Calculated properties

TiWRu2 (P4/mmm), (110) slab, 8.4 Å film by PBE => electronic density of states near the Fermi level (within about 0.2 eV) 0.918 states/eV per atom
CaC2-type lutetium dicarbide, (100) slab, 7.0 Å film by revPBE+D3(BJ) => electronic density of states near the Fermi level (within about 0.2 eV) 0.251 states/eV per atom
nickel (Fm-3m), (111) slab, 6.0 Å film by PBEsol => electronic density of states near the Fermi level (within about 0.2 eV) 1.867 states/eV per atom, spin polarization P close to the Fermi level -82.92 %, highest spin moment of any atom 0.725 μ_B
Mn2Fe2Co (C2/m) by optB86b-vdW => electronic density of states near the Fermi level (within about 0.2 eV) 1.423 states/eV per atom, spin polarization P close to the Fermi level 13.22 %, highest spin moment of any atom 2.146 μ_B
CoAl6 (Immm), (010) surface, 9.4 Å film by PBE => electronic density of states near the Fermi level (within about 0.2 eV) 0.511 states/eV per atom
indium metal (I4/mmm), (001) slab, 20.2 Å film by r²SCAN+D3(BJ) (remark: doubtful) => electronic density of states near the Fermi level (within about 0.2 eV) 0.399 states/eV per atom
WNi (P4/mmm), (110) slab, 9.3 Å film by r²SCAN => electronic density of states near the Fermi level (within about 0.2 eV) 0.850 states/eV per atom
Fe2PtPd (Pmmm) by WC => electronic density of states near the Fermi level (within about 0.2 eV) 0.641 states/eV per atom, mean magnitude of the group velocity on the Fermi surface 4.479 10⁵ m/s, spin polarization P close to the Fermi level -49.56 %, highest spin moment of any atom 2.917 μ_B
auricupride (AuCu3), (111) slab, 10.9 Å film by PBE (remark: doubtful) => electronic density of states near the Fermi level (within about 0.2 eV) 0.408 states/eV per atom
Ti3Cr3S (Cm), (010) slab, 11.4 Å film by LDA (remark: doubtful) => electronic density of states near the Fermi level (within about 0.2 eV) 1.005 states/eV per atom
PdAg3 (P-6m2), (11-20) surface, 8.4 Å film by r²SCAN => electronic density of states near the Fermi level (within about 0.2 eV) 0.443 states/eV per atom
CoRhAl2 (P4/mmm), (110) slab, 6.2 Å film by optB88-vdW => electronic density of states near the Fermi level (within about 0.2 eV) 0.632 states/eV per atom, spin polarization P close to the Fermi level -7.03 %, highest spin moment of any atom 0.155 μ_B
LiZn, (001) film, about 7 Å thick by WC (remark: doubtful) => electronic density of states near the Fermi level (within about 0.2 eV) 0.484 states/eV per atom
InGaAsSb (P3m1) by r²SCAN => electronic density of states near the Fermi level (within about 0.2 eV) 0.084 states/eV per atom
MoFeGa (I4mm), (100) slab, 7.1 Å film by PBEsol (remark: doubtful) => electronic density of states near the Fermi level (within about 0.2 eV) 1.062 states/eV per atom
ZrTaMo (Cmmm), (010) surface, 6.9 Å film by PBE => electronic density of states near the Fermi level (within about 0.2 eV) 1.518 states/eV per atom